Computed values

Calculations on monoclinic C4H4CoN2O10V4 in P2_1/m with r2SCAN+rVV10 yield an electron effective mass m_e* at 6° from a of 2.1 m_e and a m_e* at 6° from the ab-plane normal of 18 m_e.
With r2SCAN shifted to the HSE06 gap + SOC, we obtain for rhombohedral CdPbAg2Cl6 in R-3 an ordinary refractive index at 589 nm of 2.02 and a c-axis refractive index at 589 nm of 2.05.
With r²SCAN, we obtain for LiTl(NO3)2 in C2/c an energy above the ground-state hull of 20 meV atom⁻¹, a cohesive energy of the solid of 3.82 eV/atom, a density ρ of 4.25 g/cc and a formation energy with SOC of -0.772 eV/atom.
Calculations on tetragonal Pt3FeLa2Si4 in P-4m2 with r²SCAN yield a ρλ product along the least favorable axis of 77.0 ×10⁻¹⁶ Ω m².
With r2SCAN+rVV10, we obtain for CsIn2Cl3 in Pmc21 an energy separation between the two highest valence bands of 0.23 eV.
With r2SCAN+rVV10 shifted to the HSE06 gap, we obtain for monoclinic ZrPbK2Te4 in P2/m a RI at 589 nm (vibration direction 4° from a) of 3.68, a real part of the refractive index for E ∥ b at 589 nm of 3.05 and a refractive index at 589 nm nearly normal to the ab plane of 3.05.
Calculations on marcasite-type CoSb2 with r²SCAN yield a bare Drude plasma energy of 3.09 eV, a lowest bare plasma energy over all polarisations of 2.08 eV, a lowest volume plasmon energy E_p of 17.75 eV, a total solar absorptance of an opaque surface of 49 %, a fraction of daylight transmitted by a 10-nm-thick film of 14 % and a spectral extent of optical hyperbolicity of 0.32 eV.
Calculations on monoclinic C6H6AgBF4N4 in Pc with r2SCAN+rVV10 yield a ΔE_f of -0.70 eV/atom.
Calculations on tetragonal Zn8Co4Sc in I4/mmm with r²SCAN yield a PDOS(E_F) of scandium 3d orbitals per eV per atom of Sc of 1.12, a PDOS(E_F) of cobalt 3d orbitals per eV per atom of Co of 0.50 and a PDOS(E_F) of zinc 3d orbitals per eV per atom of Zn of 0.010.
With r²SCAN, we obtain for monoclinic FeMnV4 in C2/m a ⟨q_Bader⟩(V) of 0.40 e, a ⟨q_Bader⟩(Mn) of -0.71 e and a ⟨q_Bader⟩(Fe) of -0.90 e.
Calculations on orthorhombic GaNi2La2 in Cmmm with r²SCAN yield a ρλ product along the least favorable axis of 29.1 ×10⁻¹⁶ Ω m².
With r2SCAN+U, we obtain for orthorhombic V2O3F in Cmcm a vanadium 3d occupation number per atom of 3.0, an occupied V 3d band center relative to the valence band maximum of -3.09 eV, an oxygen 2p occupation number per atom of 4.9, an occupied O 2p band center relative to the valence band maximum of -4.28 eV, a fluorine 2p occupation number per atom of 5.6 and an occupied F 2p band center relative to the valence band maximum of -6.12 eV.